1. MnP-type CrP(100) slab, 5.3 Å film: GGA-PBEsol (remark: doubtful) mean distance to the nearest neighbour 2.293 Å, distance between the film's outermost nuclei 4.412 Å, shortest distance between two atoms 2.233 Å
2. ZnSiCS [R3m]: HSE theoretical band gap 1.83 eV
3. ordered Zr0.5Ti0.5H [Pm]: GGA-PBE density of states within about 0.4 eV of the Fermi level 0.640 states/eV per atom
4. Fe2BaS4(100) slab [I4/m], 10.9 Å film: DFT-LDA (remark: doubtful) work function 4.64 eV
5. ordered Zr0.5Ti0.5Si2 [Amm2]: DFT-LDA density of states within about 0.2 eV of the Fermi level 0.239 states/eV per atom
6. AuInSn [R-3m], (0001) surface, 22.9 Å film: GGA-PBEsol work function 4.24 eV
7. AlSc2, (10-10) surface slab, about 13 Å thick: GGA-PBEsol density of states within about 0.2 eV of the Fermi level 1.025 states/eV per atom
8. Al4PtCo2Ru [Cmmm], neutral Co-on-Pt antisite defect, under -1.5% of biaxial strain in the (001) plane ({100} on the underlying tetragonal axes), 32-atom cell: GGA-PBEsol mean outward shift of the defect site's first shell of neighbours -0.042 Å, largest shift of a host atom 0.077 Å